DFT results

formula, space group, functional, result
cobalt niobate, "Pbcn, No. 60", r²SCAN+U, absolute value of eQV_zz/h at the niobium nucleus 56.7 MHz; highest pure quadrupole resonance frequency of niobium 9.39 MHz
C14H32N6, "P-1, No. 2", r²SCAN+rVV10, number of electrons in occupied 2p states per C atom 2.9; VBM-referenced center of mass of the occupied C 2p partial DOS -5.75 eV; number of electrons in occupied 1s states per H atom 0.7; VBM-referenced center of mass of the occupied H 1s partial DOS -5.77 eV; number of electrons in occupied 2p states per N atom 3.7; VBM-referenced center of mass of the occupied N 2p partial DOS -4.32 eV
Ag2GaSbS4, "Pmn2_1, No. 31", HSE06, calculated E_gap 2.02 eV
Na2AuSbCl6, "P1, No. 1", r²SCAN+rVV10, calculated smallest direct gap including spin–orbit coupling (SOC) 3.10 eV
Ba2BiV3O11, P21/c, r²SCAN shifted to the HSE06 gap, refractive index nb at 589 nm 2.06; refractive index at 589 nm normal to the bc plane 2.10; RI at 589 nm (along c) 2.14
Fr2In3, "I4/mmm, No. 139", r²SCAN, Im ε_inter at ħω = 3 eV 10; Im ε_inter at ħω = 5 eV 2.8
NiRh2Pt6, C2/m, r²SCAN, V/N 14.6 Å³/atom
SrUBr6, "C2/c, No. 15", r²SCAN+rVV10, V/N 37.7 Å³/atom
Rb2TcH9, "P-62m, No. 189", r²SCAN, effective mass of conduction electrons within the a–b plane 9.9 mₑ; electron effective mass along c 1.4 mₑ
CsGdCdS3, Cmcm, r²SCAN+rVV10, calculated E_gap 3.04 eV
indium(I) tetrafluoroborate, "Pnma, No. 62", r²SCAN, EFG tensor eigenvalue Vzz for In -0.96 ×10²¹ V/m²; EFG asymmetry (In) 0.34; absolute value of eQV_zz/h at the indium nucleus 17.8 MHz; highest pure quadrupole resonance frequency of indium 2.95 MHz; EFG tensor eigenvalue Vzz for B -0.184 ×10²¹ V/m²; EFG asymmetry (B) 0.40
Ba2MnGe2O7, P-421m, r²SCAN+U, shear modulus G 31.6 GPa; Young's modulus 83.6 GPa; negative ratio of transverse to axial strain 0.32; mass per unit volume 4.85 g/cc; bulk modulus B 78.1 GPa; universal anisotropy 0.05
Rb3SrMn2F9, P-3m1, r²SCAN+U shifted to the HSE06 gap, photon energy hν at the 1 per micron onset of direct absorption 6.77 eV; calculated optical absorption onset relative to Eg 1.62 eV; photon energy hν at the 10 per micron onset of direct absorption 7.78 eV; absorption coefficient at 589 nm from direct transitions 0.00 per μm; ideal solar cell efficiency for a 0.5 μm thick absorber with direct absorption only 0.0 %
PtCuIn4, "P4/mmm, No. 123", r²SCAN, Im ε_inter at ħω = 0.5 eV 64; Im ε_inter at ħω = 0.75 eV 42; Im ε_inter at ħω = 1 eV 27; Im ε_inter at ħω = 1.25 eV 17; Im ε_inter at ħω = 1.5 eV 13; Im ε_inter at ħω = 2 eV 15
MgNiCu4Zn2, P4/mmm, r²SCAN, enthalpy of formation -0.06 eV/atom
K2SrCeTe4, "P2/m, No. 10", r²SCAN+rVV10, V/N 37.8 Å³/atom
K3Ca2MoO6, C2/m, r²SCAN+U, absolute value of eQV_zz/h at the molybdenum nucleus 3.11 MHz; highest pure quadrupole resonance frequency of molybdenum 0.926 MHz
ScHf2Ge2, P4/mbm, r²SCAN, saturation magnetisation μ_0M_s 0.090 T; spin polarisation at the Fermi level 3 %
Mg6AuBi2, "P-62m, No. 189", r²SCAN, ratio of absorption cross-section to particle volume for a small sphere suspended in water at wavelengths of 400 to 700 nm 11 μm²/μm³; ratio of absorption cross-section to particle volume for a small sphere suspended in water at wavelengths of 700 to 1350 nm 3.1 μm²/μm³
Nb2CrIr9, "P4/mmm, No. 123", r²SCAN, PDOS(EF) of niobium 4d orbitals per eV per atom of Nb 0.28; PDOS(EF) of chromium 3d orbitals per eV per atom of Cr 0.96; PDOS(EF) of iridium 5d orbitals per eV per atom of Ir 0.47
C10H14Cl6S2Sb2, "P2_1/c, No. 14", r²SCAN+rVV10, calculated smallest direct gap including spin–orbit coupling (SOC) 3.50 eV
NaLiTiS3, "P2_1/m, No. 11", r²SCAN, enthalpy of formation -1.51 eV/atom
K2SnP2O7, P21/c, r²SCAN, average QTAIM atomic volume of K 20.2 Å^3; average QTAIM atomic volume of Sn 27.3 Å^3; average QTAIM atomic volume of P 2.9 Å^3; average QTAIM atomic volume of O 16.8 Å^3
LuHPo, "P-6m2, No. 187", r²SCAN shifted to the HSE06 gap + SOC, refractive index in the long-wavelength limit 3.33; clamped-ion dielectric permittivity ε(∞) 11.1; n at 589 nm 4.00; Δn (long-wavelength limit) 0.254; birefringence at 589 nm 0.348; photon energy hν at the 1 per micron onset of direct absorption 1.74 eV